First-principles data

crystal  symmetry  system  experimental value  functional  remark  result
Au2AgSn4 intermetallic  R-3m, #166  (10-11) facet, 7.8 Å thick film  -  r2SCAN meta-GGA  -  mean density of states in a window of roughly ±0.2 eV centred on EF 0.339 states/eV per atom
Y6Au5Sn intermetallic  Cmmm, #65  (010) facet, 15.2 Å thick film  -  DFT (PBEsol)  -  work function 3.4 eV
Mo2RuNi intermetallic  P4/mmm, #123  nickel-site cobalt, 1 out of 8  -  r2SCAN+rVV10  -  mean density of states in a window of roughly ±0.4 eV centred on EF 0.650 states/eV per atom
CoCu5Al intermetallic  I4mm, #107  (100) facet, 6.5 Å thick film  -  r2SCAN meta-GGA  -  net spin moment 0.3 Bohr magnetons per atom
VFePt2 intermetallic  Pmmn, #59  (100) facet, 4.3 Å thick film  -  r2SCAN meta-GGA  doubtful  work function 4.9 eV
Ge1 Mg2 O8 Sn2  C2, #5  -  -  HSE12s  -  average electron effective mass 0.33 m_e
cubic Mg3N2  -  magnesium-site manganese, 1 out of 24  undoped Mg3N2 (anti-bixbyite, Ia-3): band gap 2.8 eV  HSE06 hybrid DFT  -  calculated largest gap near EF 2.031 eV; calculated occupied-unoccupied gap 2.031 eV; total spin magnetic moment of the cell 5 μ_B; highest spin magnetic moment among all atomic sites 4.112 μ_B
lanthanum nickel oxide La2Ni2O5  P42/m, #84  -  -  HSE06 hybrid DFT  -  calculated VBM–CBM gap 3.3 eV
ErPd2Sn intermetallic  Fm-3m, #225  (110) facet, 4.7 Å thick film  -  DFT (PBEsol)  -  specific surface energy 0.9 J/m²
lanthanum yttrium sulfide LaYS3  P21/m, #11  (110) facet, 10.6 Å thick film  -  HISS  -  IP 6.8 eV
Ca3Ir4Sn4  I-42m  -  -  HSE06 hybrid DFT  -  mean density of states in a window of roughly ±0.4 eV centred on EF 0.395 states/eV per atom
Sr2CaMg3 intermetallic  -  (110)-oriented slab, thickness ≈ 9 Å, indices referred to the ordered cell  -  HISS+SOC  -  work function 3.0 eV
lithium zinc cadmium nitride Li8ZnCdN4  P2/m, #10  -  -  HSE06 hybrid DFT  doubtful: it includes the strain energy of another functional's geometry  energy of mixing ΔE_mix (reference states: Li4ZnN2 and Li4CdN2, both in space group R-3m) 6.865 meV per atom
TaRuPt2 intermetallic  P4/mmm, #123  neutral tantalum vacancy defect, calculated in a cell of 32 atoms  -  r2SCAN meta-GGA  -  average outward relaxation of the first-neighbor shell around the defect -0.009 angstrom; max. displacement of host atoms 0.019 angstrom
Ge1 S5 Se5 Sn4  Cm, #8  nanosheet, 1-layer  -  PET-OMat-S (machine-learned potential)  doubtful: it includes the strain energy of another functional's geometry  formation energy from the elements -0.3 eV/atom
Hf2CoNi6 intermetallic  -  (001)-oriented slab, thickness ≈ 12 Å, indices referred to the ordered cell  -  r2SCAN meta-GGA  -  mean density of states in a window of roughly ±0.2 eV centred on EF 0.929 states/eV per atom; electron spin polarization in an energy window around EF -34.37 %; highest spin magnetic moment among all atomic sites 1.356 μ_B
C1 Si8 Sn1  Cm, #8  neutral silicon vacancy defect (site 1 of 8), calculated in a cell of 30 atoms  -  r2SCAN meta-GGA  -  average outward relaxation of the first-neighbor shell around the defect 0.510 angstrom; max. displacement of host atoms 0.745 angstrom
lanthanum platinum indium silicide La2Pt3InSi4  P-4m2, #115  neutral lanthanum vacancy defect, calculated in a cell of 30 atoms  -  r2SCAN+D3(BJ)  -  mean density of states in a window of roughly ±0.4 eV centred on EF 0.331 states/eV per atom
indium bismuth telluride InBi3Te4  I4/mmm, #139  -  -  r2SCAN meta-GGA  -  unit-cell parameter a 6.472 angstrom; c 12.76 angstrom; calculated density 7.783 g/cm^3; mean nearest-neighbour distance 3.180 angstrom; minimum interatomic distance 3.154 angstrom
TiV5Pd2  P-4m2  Sc substituting for Ti, 1 in 4  -  r2SCAN-L  doubtful: it includes the strain energy of another functional's geometry  substitution energy 0.7 eV
BaMgAu2  -  (11-20) film, about 14 Å thick (on the ordered crystal's own axes), with Pd for the outermost Au  -  r2SCAN meta-GGA  -  work function 3.0 eV
FePdPt3  P-1  -  -  DFT (PBEsol)  -  cell volume per atom 14 Å³/atom
Mg6RhAg intermetallic  C2/m, #12  magnesium-site gold (13-fold site), 1 out of 24  -  r2SCAN meta-GGA  -  unit-cell parameter a 6.450 angstrom; unit-cell parameter b 6.445 angstrom; c 7.978 angstrom; doped-site bond distance d_avg, averaged over the 13 nearest neighbours 3.022 angstrom; lattice volume change on a per-atom basis -1.181 %
HfZrAg2  P4mm  (110) surface, 7.3 Å film  -  r2SCAN meta-GGA  -  work function 4.2 eV